rev-vdW-DF2 gives parallel bilayer InSe with AbbA BccB stacking (layers pressed together at 8 GPa, registry given from bottom to top, anions as capital letters) (remark: not checked against measurements) an electrostatic potential offset between vacuum plateaus (top minus bottom) of -5.7 mV, an interlayer shear mode (SM) frequency for rigid layers of 31.2 1/cm, an ω_LBM (rigid layers) of 52.3 1/cm and a change in average atomic-site electrostatic potential from the bottom layer to the top layer of -0.6 mV.

r2SCAN with HSE06 band edges predicts that a substitutional Li impurity at the Ca site in alpha-calcium difluoride (remark: this method missed its lab check) has a lowest thermodynamically stable charge state of -1 e.